{"compound": "InGaZnO4 with an amorphous structure", "system": "In atom (neighbours O at 2.10, 2.11, 2.18, 2.20 and 2.20 Å; nearest metal Zn at 3.28 Å), quenched, defect-free, sample ID 1", "method": "HSE06 ΔSCF on r2SCAN geometries", "remark": "not checked against measurements; a learned potential made the glass", "ΔBE(In 3d) relative to the In mean in the defect-free film [eV]": 0.53}